First-principles data

Task: estimate the rev-vdW-DF2 result for Sn2Te3 [R-3m] (+1.2% biaxial strain in the (0001) plane).
Answer: average DOS within approximately ±0.2 eV of the Fermi level 0.563 states/eV per atom and average in-plane stress (σ_xx + σ_yy)/2 (tensile > 0) 0.371 GPa

Task: estimate the HSE06 result for CrHfCN [P3m1, no. 156] (remark: not the ground state).
Answer: average DOS within approximately ±0.2 eV of the Fermi level 0.094 states/eV per atom, spin polarisation of the electronic states near the Fermi level 13.30 % and largest single-site spin moment (m_max) 2.759 μ_B

Task: estimate the HSE06 result for GaNb3N [Cmcm, no. 63].
Answer: average DOS within approximately ±0.2 eV of the Fermi level 0.395 states/eV per atom

Q: What does PBEsol+DMFT give for GaCrVC [P-3m1, no. 164]?
A: The long-time d-shell moment in the paramagnet (maximum over sites) is 0.290 μ_B, the largest equal-time local magnetic moment of any d shell is 1.946 μ_B and the mass enhancement m*/m is 1.279.

Task: estimate the HSE06 result for Ga2Ti4GeC [P-3m1, no. 164].
Answer: average DOS within approximately ±0.2 eV of the Fermi level 0.391 states/eV per atom

Q: What does LDA give for Pt5Ni [P4/mmm] (spins alternating (100) planes)?
A: The average DOS within approximately ±0.4 eV of the Fermi level is 1.572 states/eV per atom, the spin polarisation of the electronic states near the Fermi level is -3.46 % and the largest single-site spin moment (m_max) is 0.193 μ_B.

Q: What does HSE06 give for FeNb2Ta3 [Cmmm, no. 65] (ferromagnetic)?
A: The magnetic moment per atom is 0.17 Bohr magnetons per atom.

Q: What does HSEsol give for Co2RhIrMo4 [P4/mmm, no. 123]?
A: The calculated electronic band gap is 0.00 eV.

Task: estimate the PET-MAD-S 1.6 (machine-learned potential) result for HfYGe [I4/mmm, no. 139].
Answer: formation energy per atom -0.75 eV atom⁻¹

Q: What does r²SCAN+rVV10 give for PtSr3 [P6_322, no. 182]?
A: The volume per atom is 41.7 Å³/atom.

Task: estimate the r²SCAN+D3(BJ) result for Mo3VSe7Te [P3m1, no. 156].
Answer: magnetic moment per atom 0.08 Bohr magnetons per atom

Q: What does PBEsol give for Mn6C2O [Cmmm] (remark: without LO-TO splitting)?
A: The highest-frequency Γ mode without LO–TO splitting is 730 cm⁻¹.

Task: estimate the PET-MAD-S 1.6 (machine-learned potential) result for germanium monoselenide (GeSe) [P6_3/mmc, no. 194] (remark: doubtful: it includes the strain energy of another functional's geometry).
Answer: total-energy difference E − E_Pmma 140.4 meV per atom

Q: What does HSE06+D3 give for C8H12N4 [P-1, no. 2] (uniaxial [001] strain of -1.2%)?
A: The CBM effective mass is 2.87 m₀.

Task: estimate the MACE-MPA-0 (machine-learned potential) result for Fe2Al2Si [P-3m1].
Answer: volume per atom 13.3 Å³/atom

Q: What does LDA give for neptunium diantimonide (NpSb2) [P4/nmm, no. 129] (remark: not the ground state)?
A: The magnetic moment per atom is 1.08 Bohr magnetons per atom.